Computed values

Formula, Symmetry, Case, Theory, Result
PtAg3, Pm-3m, -, EAM (force field), bulk modulus K 141 GPa
m-Ni4B3, -, biaxially strained by -1% in the (001) plane, DFT (LDA), longest Ni bond length in the first coordination shell 2.221 Å; out-of-plane strain ε⊥ for the (001) orientation 0.966 %